First-principles data

double perovskite Sr2AlTaO6, +2% (110) biaxial strain / DFT-PBEsol / volume: 12.1 Å³/atom
Hf-Zr-Ti-Sn compound Hf3Zr2TiSn2 in Fmmm / DFT-PBEsol / density of states within about 0.4 eV of the Fermi level: 1.164 states/eV per atom / shear modulus (Hill average): 41.21 GPa / Young's modulus (Hill average): 110.5 GPa / highest zone-centre vibration of the computed cell: 192.4 cm⁻¹ / energy of mixing from Zr5TiSn2 and Hf5TiSn2 in the I4/mmm structure: 1.341 meV/atom / Poisson's ratio (Hill average): 0.340
HfNi2Si2 (hafnium nickel silicide) in Fmmm / DFT-PBEsol / bulk modulus: 192 GPa
Ti-Au-Al compound TiAuAl in F-43m / RPA@r2SCAN / formation energy: -0.42 eV/atom